DFT results

DFT-PBEsol gives ScB2C (Pmma) a density of states within about 0.2 eV of the Fermi level of 0.259 states/eV per atom.